First-principles data

1. ordered Sn0.5Ge0.5 (R-3m, #166): HSE06 with spin-orbit coupling distance between the Fermi level and the nearest Weyl or Dirac point by HSE06 0.04 eV, separation of the Weyl points nearest the Fermi level by HSE06 0.00 Å⁻¹, least gap on a sphere around the nearest Weyl or Dirac point by HSE06 0.082 eV, log10 of the conduction electrons per cm³ at 300 K by HSE06 17.5